Calculations on AuSn [P63/mmc] (NiAs-type structure, in tension along [0001], other stresses relaxed) with r2SCAN yield a d(Au–Au) (most elongated Au–Au bond, tensile strain ε = 7.5%) of 3.014 Å and a d(Au–Au) (most elongated Au–Au bond, tensile strain ε = 10%) of 3.084 Å.